Calculated properties

Crystal & Space group & Functional & Calculated Eg^dir − Eg (optimally tuned hybrid) [eV] & Short-range HFX fraction αSR (tuned) [%] & Wannier spread Ω of the orbital used for tuning [Å²] \\
\hline
tetragonal dilithium cyanamide & I4/mmm, no. 139 & an optimally tuned hybrid (PBE-based) & 0.00 & 40.4 & 2.75 \\